r2SCAN+D3(BJ) run on TiMoS₄ (P6̄m2), -3% biaxial strain in the (0001) plane finished: E(ε) − E(0) = 28.32 meV/atom, mean in-plane stress σ∥ (positive = tensile) = -8.401 GPa
LDA run on Ti₃TaCo₁₂ (R3̄m), +2.4% biaxial strain in the (0001) plane finished: cell volume per atom = 11.1 Å3/atom